Simulation summary

Calculations on Sn2PtS3Se3 [P3m1] (at 2 GPa) with evGW0@r²SCAN yield a computed E_gap of 0.7 eV.
Calculations on Mg2SnGeAs4 [I-4] with HSE06 yield an a-axis lattice constant of 6.026 Å, a cell parameter along the c axis of 11.54 Å, a density of 4.278 g/cc and a mean nearest-neighbour distance of 2.507 Å.
Calculations on BaMg2Cu [R3m] with r²SCAN yield an electrical resistivity at 300 K of 30 μΩ cm.
Calculations on MoPt2 [Immm] (-1.5% [100] uniaxial strain) with HSE06 (remark: without LO-TO splitting) yield a highest phonon wavenumber at q = 0 (without LO–TO splitting) of 187 1/cm.
With r²SCAN-L, we obtain for ZrAuAl [P6_3mc] an average DOS within approximately ±0.2 eV of the Fermi level of 0.293 states/eV per atom.
With WC, we obtain for MgTi2Sn [P4/mmm] (using the MgSc2Sn cell parameters) (remark: doubtful) an average DOS within approximately ±0.2 eV of the Fermi level of 1.389 states/eV per atom, a mean Fermi velocity ⟨vF⟩ of 2.237 10⁵ m/s and a highest spin magnetic moment among all atomic sites of 0.000 μB.
Calculations on Ca4Bi6O13 [Amm2] (pressure: 15 GPa) with HSE06 yield a longest O–neighbour distance in the first coordination sphere of 2.416 Å and a volumetric strain of -14.51 %.
With PBEsol, we obtain for WZnAl2 [I-4m2] (pressure: 10 GPa) a cell volume per atom of 14 A^3/atom.
With r²SCAN, we obtain for InAl2NP2 [Imm2] (biaxially strained by +1.5% in the (001) plane) an a-axis lattice constant of 3.826 Å, a cell parameter along the b axis of 11.23 Å, a cell parameter along the c axis of 5.165 Å, a density of 3.664 g/cc, a mean nearest-neighbour distance of 2.106 Å and a minimum first-shell distance around P of 2.362 Å.
With r²SCAN, we obtain for Cs2P2SO5 [Imm2] (+2% biaxial strain in the (001) plane) an a-axis lattice constant of 6.933 Å, a cell parameter along the b axis of 8.717 Å, a density of 2.992 g/cc, a mean nearest-neighbour distance of 1.946 Å, a minimum first-shell distance around S of 2.140 Å and a longest S–neighbour distance in the first coordination sphere of 2.140 Å.
Calculations on AuPbSb [F-43m] with HSE06 yield a cell volume per atom of 27 A^3/atom.
With PBEsol, we obtain for AuIn3As2Te2 [P-4m2] (pressure: 8 GPa) a cell volume per atom of 27 A^3/atom.